Within r2SCAN meta-GGA, the fcc Ir Σ25(534)[112̄] STGB is found to have a r_max of interstitial sites (site centre to nearest nucleus) of 2.20 angstrom. the Σ81 (778)[1-10] symmetric tilt grain boundary in bcc Mo was studied in r2SCAN meta-GGA, where its r_max of interstitial sites (site centre to nearest nucleus) equals 2.14 angstrom. the Σ3 (112)[1-10] symmetric tilt grain boundary in bcc Nb was studied in r2SCAN meta-GGA, where its r_max of interstitial sites (site centre to nearest nucleus) equals 1.90 angstrom. Within r2SCAN meta-GGA, the Σ49 (9-14)[11-2] symmetric tilt grain boundary in bcc Ta (remark: may depend on the cell's size) is found to have a r_max of interstitial sites (site centre to nearest nucleus) of 2.12 angstrom. the Σ49 (853)[-111] symmetric tilt grain boundary in fcc Al was studied in r2SCAN meta-GGA, where its r_max of interstitial sites (site centre to nearest nucleus) equals 2.26 angstrom. Within r2SCAN meta-GGA, the asymmetric 40.5° grain boundary (5 -14 3)/(-5 -13 6) (Σ23) in fcc Rh is found to have a r_max of the interstitial voids (to the nearest nucleus) of 2.18 angstrom. the asymmetric 43.2° grain boundary (5 -8 4)/(-10 -2 1) (Σ35) in CsCl-type RuAl was studied in r2SCAN meta-GGA, where its r_max of the interstitial voids (to the nearest nucleus) equals 2.12 angstrom. the (104)[010] symmetrical tilt grain boundary in C11b WSi₂ was studied in r2SCAN meta-GGA, where its r_max of interstitial sites (site centre to nearest nucleus) equals 2.09 angstrom. Within r2SCAN meta-GGA, the Σ35 (513)[11-2] symmetric tilt grain boundary in fcc Cu is found to have a r_max of interstitial sites (site centre to nearest nucleus) of 1.87 angstrom. the C11b MoSi₂ (311) twin boundary was studied in r2SCAN meta-GGA, where its r_max of interstitial sites (site centre to nearest nucleus) equals 2.14 angstrom. Within r2SCAN meta-GGA, the Σ41 (910)[001] symmetric tilt grain boundary in bcc W (remark: may depend on the cell's size) is found to have a r_max of interstitial sites (site centre to nearest nucleus) of 2.38 angstrom. Within r2SCAN meta-GGA, the Σ19 (32-50)[0001] symmetric tilt grain boundary in hcp Ru (remark: a lower structure may exist) is found to have a r_max of interstitial sites (site centre to nearest nucleus) of 2.03 angstrom. the Σ65 (740)[001] symmetric tilt grain boundary in diamond-cubic Si was studied in r2SCAN meta-GGA, where its r_max of interstitial sites (site centre to nearest nucleus) equals 2.52 angstrom. Within r2SCAN meta-GGA, the fcc Ag Σ25(430)[001] STGB (remark: may depend on the cell's size) is found to have a r_max of interstitial sites (site centre to nearest nucleus) of 2.25 angstrom.